- amorphous InGaZnO₄, O atom (bonded to 3 In and 1 Zn; 3.10 Å from the defect) at interstitial H (charge -1; as a hydroxyl; nearest metals Ga at 2.7 Å, In at 2.8 Å, In at 2.8 Å, Zn at 2.9 Å and In at 2.9 Å): HSE06 on r²SCAN geometries (remark: such values missed their lab check; a learned potential made the glass; it may ionize in a larger cell; metals trap two of the electrons, and in HSE06 such forms are almost never as stable as charge +1) NQCC C_Q for ¹⁷O -2.66 MHz